low quartz (SiO2), N incorporated on the O sublattice (N_O), charge 0, spin 1/2, about C1 symmetry, nucleus: O with 2 Si at 1.61 Å, 2.66 Å from the atom with the most spin
functional: r²SCAN on HSE06 geometries
remark: in a test radical the isotropic part was over 25% off the all-electron value
¹⁷O Fermi contact term: -13.8 MHz
A_dip(¹⁷O) (A∥ = A_iso + 2A_dip): -5.74 MHz